Task: estimate the HSE06 result for monoclinic Zn<sub>3</sub>Pb<sub>3</sub>TeSe<sub>5</sub> in Cm (remark: doubtful: it includes the strain energy of another functional's geometry).
Answer: mixing energy relative to PbZnSe<sub>2</sub> and PbZnTe<sub>2</sub> in the R3m structure -4.663 meV per atom

Task: estimate the HISS result for triclinic Zn<sub>3</sub>Pb<sub>3</sub>Te<sub>4</sub>Se<sub>2</sub> in P1 (remark: doubtful: it includes the strain energy of another functional's geometry).
Answer: mixing energy relative to PbZnSe<sub>2</sub> and PbZnTe<sub>2</sub> in the R3m structure 4.885 meV per atom